Computed values

| Formula | Case | Theory | Remark | Result |
|---|---|---|---|---|
| gaseous InCl2(OCH2CF3) | name: dichloro(2,2,2-trifluoroethoxo)indium | binary-encounter-Bethe (BEB) theory on Hartree-Fock orbitals with an ωB97M-V threshold | this method missed its lab check | maximum total ionisation cross section by electron impact 16.4 Å² |
| gaseous SiN | name: silicon mononitride | binary-encounter-Bethe (BEB) theory on G0W0 levels//ωB97X-D3(BJ) | this method missed its lab check | maximum total ionisation cross section by electron impact 5.40 Å² |
| gaseous MoOCl2 | name: dichlorooxomolybdenum | binary-encounter-Bethe (BEB) theory on G0W0 levels//ωB97X-D3(BJ) | not checked against measurements | maximum total ionisation cross section by electron impact 12.8 Å²; electron impact energy at maximum σ$_{ion}$ 74 eV |
| gaseous GeH3(iPr) | name: isopropylgermane | binary-encounter-Bethe (BEB) theory on Hartree-Fock orbitals with an ωB97M-V threshold | this method missed its lab check | maximum total ionisation cross section by electron impact 12.6 Å² |